DFT-PBE predicts that Hf2NbTi2C5 (space group R3m) (-0.75% biaxial strain in the (0001) plane) has a lattice constant a of 3.159 Å, a lattice constant c of 38.98 Å, a density of 8.957 g/cm³, a mean distance to the nearest neighbour of 2.221 Å, a shortest distance from C to its first shell of neighbours of 2.193 Å and a longest distance from C to its first shell of neighbours of 2.298 Å.
PBEsol+U predicts that Re2AuCuO8 (space group I-4) has an electron effective mass of 0.85 electron masses.
DFT (LDA) predicts that Hf3Mo3C2N4 (space group P3m1) (+1.5% biaxial strain in the (11-20) plane) has a calculated band gap of 0.0 eV.
GFN1-xTB (tight binding) gives hexagonal close-packed tin (at 3 gigapascals) a lowest optical phonon at the zone centre (negative if imaginary) of 92.98 cm⁻¹.